Simulation summary

At the r2SCAN+rVV10 level, ordered In0.4Ga0.6As0.4Sb0.6 in R3m, no. 160 (+1% biaxial strain in the (10-10) plane) shows a strain energy per atom of 1.744 meV per atom and a mean in-plane stress (negative in compression) of 1.038 GPa.
At the r²SCAN level, PdNiAgIn2 in P3m1 (at 12 GPa) shows a density of states N(E) averaged over approximately EF ± 0.2 eV of 0.485 states/eV per atom, an unscreened plasma energy averaged over polarisation directions of 6.758 eV, an intraband plasma energy for polarisation parallel to the basal plane of 7.074 eV, an unscreened plasma frequency along c of 6.076 eV, a ρ0λ averaged over transport directions of 8.793 10⁻¹⁶ Ω m² and a basal-plane ρλ of 8.437 10⁻¹⁶ Ω m².